Computed values

gaseous Sc(NEtMe)2(OH), name: bis(ethylmethylamido)(hydroxo)scandium
functional: ωB97X-D3(BJ)
Hirshfeld charge q(Sc): 0.69 e
least positive Hirshfeld charge on one ethylmethylamido ligand: -0.21 e
most positive Hirshfeld charge on one ethylmethylamido ligand: -0.19 e
net Hirshfeld charge of the hydroxide ligand: -0.29 e